DFT results

| Compound | Case | Theory | Remark | Quadrupole coupling C_Q of ²H [MHz] | Field-gradient asymmetry η |
|---|---|---|---|---|---|
| amorphous phase of In-Ga-Zn-O with 2:1:3 cation stoichiometry | H atom (neighbours In at 1.80 Å (which has 4 O), In at 2.27 Å (5 O); nearest O at 2.39 and 2.64 Å) at an O vacancy holding one H (charge -1; as H on metal; the missing O was bonded to 3 In and 1 Zn; nearest metals In at 2.0 Å, Zn at 2.4 Å, In at 2.4 Å, In at 2.5 Å and Zn at 2.9 Å) | HSE06 on r²SCAN geometries | such values missed their lab check, which had only other elements; a learned potential made the glass; metals trap two of the electrons, and in HSE06 such forms are almost never as stable as charge +1; includes a lasting rearrangement of the glass | 0.047 | 0.24 |
| amorphous Ga-Zn oxide (Ga:Zn = 1:2) | H atom (of a hydroxyl; nearest O at 0.973 and 2.35 Å; its O has Ga at 1.94 Å (which has 5 O), Ga at 2.03 Å (6 O), Zn at 2.10 Å (4 O)) at interstitial H (charge +1; as a hydroxyl; nearest metals Ga at 2.5 Å, Zn at 2.6 Å, Zn at 2.7 Å, Ga at 2.8 Å and Zn at 3.0 Å) | HSE06 on r²SCAN geometries | such values missed their lab check, which had only other elements; a learned potential made the glass; includes a lasting rearrangement of the glass | 0.275 | 0.05 |
| amorphous phase of In-Ga-Zn-O with 3:2:1 cation stoichiometry | H atom (neighbours Ga at 1.63 Å (which has 4 O), Zn at 2.25 Å (4 O), In at 2.42 Å (5 O); nearest O at 2.46 and 2.52 Å) at an O vacancy holding one H (charge -1; as H on metal; the missing O was bonded to 2 In, 1 Ga and 1 Zn; nearest metals Ga at 1.9 Å, Zn at 2.1 Å, In at 2.2 Å, In at 2.4 Å and In at 3.6 Å) | HSE06 on r²SCAN geometries | such values missed their lab check, which had only other elements; a learned potential made the glass; it may ionize in a larger cell; metals trap two of the electrons, and in HSE06 such forms are almost never as stable as charge +1 | 0.063 | 0.11 |
| amorphous In-Zn-O with In:Zn = 2:1 | H atom (neighbours In at 1.79 Å (which has 4 O), In at 2.31 Å (5 O); nearest O at 2.82 and 2.83 Å) at an O vacancy holding two H (charge +2; as one H on metal and a hydroxyl; the missing O was bonded to 4 In; nearest metals In at 1.9 Å, In at 2.4 Å, In at 2.5 Å, In at 2.9 Å and Zn at 3.5 Å) | HSE06 on r²SCAN geometries | such values missed their lab check, which had only other elements; a learned potential made the glass | 0.062 | 0.08 |
| amorphous In-Ga-O with In:Ga = 1:1 | H atom (neighbours In at 1.86 Å (which has 4 O), In at 1.97 Å (5 O); nearest O at 2.64 and 2.74 Å) at an O vacancy holding one H (charge -1; as H on metal; the missing O was bonded to 4 In; nearest metals In at 2.0 Å, In at 2.1 Å, In at 2.3 Å, In at 2.4 Å and In at 3.8 Å) | LAK on r²SCAN geometries | such values missed their lab check, which had only other elements; a learned potential made the glass; it may ionize in a larger cell; metals trap two of the electrons, and in HSE06 such forms are almost never as stable as charge +1 | 0.049 | 0.45 |
| amorphous Ga-Zn-O with Ga:Zn = 1:5 | H atom (neighbours Ga at 1.67 Å (which has 3 O), Zn at 1.93 Å (3 O), Zn at 2.12 Å (3 O); nearest O at 2.81 and 2.82 Å) at an O vacancy holding one H (charge +1; as H on metal; the missing O was bonded to 1 Ga and 2 Zn; nearest metals Ga at 1.7 Å, Zn at 1.9 Å, Zn at 2.1 Å, Ga at 3.2 Å and Zn at 3.2 Å) | r2SCAN meta-GGA | such values missed their lab check, which had only other elements; a learned potential made the glass | 0.059 | 0.39 |
| amorphous In-Ga-O with In:Ga = 2:1 | H atom (neighbours Ga at 1.80 Å (which has 4 O), In at 1.97 Å (4 O), In at 2.41 Å (5 O); nearest O at 2.43 and 2.58 Å) at an O vacancy holding one H (charge -1; as H on metal; the missing O was bonded to 2 In and 1 Ga; nearest metals Ga at 1.9 Å, In at 2.2 Å, In at 2.3 Å, In at 3.0 Å and In at 3.6 Å) | HSE06 on r²SCAN geometries | such values missed their lab check, which had only other elements; a learned potential made the glass; it may ionize in a larger cell; metals trap two of the electrons, and in HSE06 such forms are almost never as stable as charge +1; includes a lasting rearrangement of the glass | 0.037 | 0.81 |
| amorphous In-Ga-Zn oxide (In:Ga:Zn = 1:4:1) | H atom (neighbours Zn at 1.65 Å (which has 4 O), Zn at 1.69 Å (3 O); nearest O at 2.41 and 2.65 Å) at interstitial H (charge -1; as H on metal; nearest metals Zn at 1.7 Å, Zn at 1.7 Å, Ga at 2.6 Å, Ga at 3.1 Å and In at 3.3 Å) | LAK on r²SCAN geometries | such values missed their lab check, which had only other elements; a learned potential made the glass; usually not the lowest form at this charge; the sign means little, as η is near 1 | -0.044 | 0.97 |
| amorphous phase of In-Ga-Zn-O with 2:1:2 cation stoichiometry | H atom (neighbours Zn at 1.64 Å (which has 3 O), In at 2.10 Å (4 O), In at 2.28 Å (5 O); nearest O at 2.71 and 2.74 Å) at an O vacancy holding two H (charge 0; as two H on metals; the missing O was bonded to 3 In and 1 Zn; nearest metals In at 2.0 Å, Zn at 2.1 Å, In at 2.2 Å, In at 2.3 Å and Zn at 3.6 Å) | r2SCAN meta-GGA | such values missed their lab check, which had only other elements; a learned potential made the glass | 0.058 | 0.32 |
| amorphous phase of In-Ga-Zn-O with 2:3:1 cation stoichiometry | H atom (neighbours Ga at 1.53 Å (which has 3 O), Ga at 2.10 Å (5 O); nearest O at 2.30 and 2.45 Å) at an O vacancy with one H 3.9 Å away (charge -1; as H on metal; the missing O was bonded to 1 In, 2 Ga and 1 Zn; the metals nearest to the vacant site are Zn at 1.5 Å, Ga at 1.8 Å, Ga at 2.1 Å, Zn at 2.6 Å and In at 3.6 Å) | r2SCAN meta-GGA | such values missed their lab check, which had only other elements; a learned potential made the glass; metals trap two of the electrons, and in HSE06 such forms are almost never as stable as charge +1 | 0.089 | 0.23 |
| amorphous In-Zn-O with In:Zn = 5:1 | H atom (of a hydroxyl; nearest O at 1.009 and 1.62 Å; its O has Zn at 1.96 Å (which has 4 O), In at 2.21 Å (6 O), In at 2.39 Å (6 O)) at interstitial H (charge +1; as a hydroxyl; nearest metals Zn at 2.4 Å, In at 2.6 Å, In at 2.7 Å, In at 2.8 Å and Zn at 2.8 Å) | HSE06 on r²SCAN geometries | such values missed their lab check, which had only other elements; a learned potential made the glass | 0.172 | 0.01 |
| amorphous In-Ga-Zn oxide (In:Ga:Zn = 3:1:2) | H atom (of a hydroxyl; nearest O at 0.979 and 2.63 Å; its O has Ga at 1.90 Å (which has 4 O), Zn at 2.20 Å (4 O), In at 2.34 Å (6 O); H at 1.88 Å) at two interstitial H from a split H2 (charge 0; as one H on metal and a hydroxyl; the metals nearest to either H are Zn at 1.6 Å, Zn at 1.9 Å, Ga at 2.3 Å, Zn at 2.5 Å and In at 2.7 Å) | HSE06 on r²SCAN geometries | such values missed their lab check, which had only other elements; a learned potential made the glass; includes a lasting rearrangement of the glass | 0.261 | 0.03 |
| amorphous Ga-Zn oxide (Ga:Zn = 1:1) | H atom (neighbours Ga at 1.59 Å (which has 2 O), Ga at 1.86 Å (4 O); nearest O at 2.41 and 2.47 Å) at an O vacancy with one H 2.4 Å away (charge -1; as H on metal; the missing O was bonded to 1 Ga and 2 Zn; the metals nearest to the vacant site are Ga at 1.4 Å, Zn at 1.6 Å, Zn at 1.7 Å, Ga at 3.3 Å and Ga at 3.4 Å) | LAK on r²SCAN geometries | such values missed their lab check, which had only other elements; a learned potential made the glass; metals trap two of the electrons | 0.081 | 0.29 |
| amorphous Ga-Zn-O with Ga:Zn = 5:1 | H atom (neighbours Ga at 1.60 Å (which has 3 O), Ga at 1.77 Å (4 O); nearest O at 2.39 and 2.66 Å) at an O vacancy holding one H (charge +1; as H on metal; the missing O was bonded to 3 Ga; nearest metals Ga at 1.9 Å, Ga at 2.0 Å, Ga at 2.3 Å, Ga at 3.4 Å and Ga at 3.4 Å) | HSE06 on r²SCAN geometries | such values missed their lab check, which had only other elements; a learned potential made the glass | 0.108 | 0.07 |
| amorphous In-Ga oxide (In:Ga = 3:1) | H atom (neighbours In at 1.94 Å (which has 5 O), In at 2.21 Å (5 O); nearest O at 2.78 and 2.91 Å) at an O vacancy holding one H (charge +1; as H on metal; the missing O was bonded to 4 In; nearest metals In at 2.2 Å, In at 2.4 Å, In at 2.6 Å, In at 2.7 Å and Ga at 2.9 Å) | r2SCAN meta-GGA | such values missed their lab check, which had only other elements; a learned potential made the glass | 0.037 | 0.31 |
| amorphous In-Ga-Zn oxide (In:Ga:Zn = 5:1:3) | H atom (neighbours Zn at 1.62 Å (which has 3 O), Zn at 1.72 Å (3 O); nearest O at 2.51 and 2.53 Å) at an O vacancy holding one H (charge -1; as H on metal; the missing O was bonded to 2 In and 2 Zn; nearest metals In at 1.7 Å, In at 2.0 Å, Zn at 2.3 Å, Zn at 2.9 Å and Ga at 3.6 Å) | HSE06 on r²SCAN geometries | such values missed their lab check, which had only other elements; a learned potential made the glass; it may ionize in a larger cell; metals trap two of the electrons, and in HSE06 such forms are almost never as stable as charge +1 | 0.059 | 0.54 |
| amorphous phase of In-Ga-Zn-O with 1:1:4 cation stoichiometry | H atom (of a hydroxyl; nearest O at 0.985 and 1.94 Å; its O has Zn at 2.03 Å (which has 4 O), Zn at 2.04 Å (4 O), Zn at 2.14 Å (4 O)) at interstitial H (charge -1; as a hydroxyl; nearest metals Zn at 2.5 Å, Zn at 2.5 Å, Zn at 2.5 Å, Zn at 2.8 Å and Ga at 3.2 Å) | LAK on r²SCAN geometries | such values missed their lab check, which had only other elements; a learned potential made the glass; it may ionize in a larger cell; metals trap two of the electrons, and in HSE06 such forms are almost never as stable as charge +1 | 0.236 | 0.02 |
| amorphous phase of In-Ga-Zn-O with 5:1:6 cation stoichiometry | H atom (of a hydroxyl; nearest O at 0.976 and 2.04 Å; its O has Zn at 1.94 Å (which has 4 O), In at 2.14 Å (5 O)) at interstitial H (charge -1; as a hydroxyl; nearest metals Zn at 2.3 Å, In at 2.5 Å, Ga at 2.8 Å, In at 3.0 Å and Zn at 3.2 Å) | LAK on r²SCAN geometries | such values missed their lab check, which had only other elements; a learned potential made the glass; it may ionize in a larger cell; metals trap two of the electrons, and in HSE06 such forms are almost never as stable as charge +1; includes a lasting rearrangement of the glass | 0.263 | 0.08 |
| In<sub>2</sub>O<sub>3</sub> in the amorphous state | H atom (neighbours In at 1.75 Å (which has 3 O), In at 2.23 Å (6 O); nearest O at 2.38 and 2.46 Å) at interstitial H (charge -1; as H on metal; nearest metals In at 1.7 Å, In at 2.2 Å, In at 2.6 Å, In at 2.8 Å and In at 2.9 Å) | LAK on r²SCAN geometries | such values missed their lab check, which had only other elements; a learned potential made the glass; usually not the lowest form at this charge | 0.065 | 0.10 |
| amorphous phase of In-Ga-Zn-O with 3:1:1 cation stoichiometry | H atom (neighbours Zn at 1.80 Å (which has 5 O), In at 1.93 Å (4 O); nearest O at 2.59 and 2.71 Å) at an O vacancy holding one H (charge -1; as H on metal; the missing O was bonded to 2 In, 1 Ga and 1 Zn; nearest metals Zn at 2.0 Å, Ga at 2.1 Å, In at 2.3 Å, In at 2.5 Å and In at 3.2 Å) | HSE06 on r²SCAN geometries | such values missed their lab check, which had only other elements; a learned potential made the glass; it may ionize in a larger cell; metals trap two of the electrons, and in HSE06 such forms are almost never as stable as charge +1 | 0.059 | 0.12 |
| amorphous In-Ga-Zn oxide (In:Ga:Zn = 4:1:1) | H atom (of a hydroxyl; nearest O at 0.985 and 1.81 Å; its O has In at 2.14 Å (which has 6 O), In at 2.21 Å (5 O)) at interstitial H (charge -1; as a hydroxyl; nearest metals In at 2.6 Å, In at 2.7 Å, In at 2.7 Å, In at 3.0 Å and In at 3.1 Å) | LAK on r²SCAN geometries | such values missed their lab check, which had only other elements; a learned potential made the glass; it may ionize in a larger cell; metals trap two of the electrons, and in HSE06 such forms are almost never as stable as charge +1 | 0.235 | 0.03 |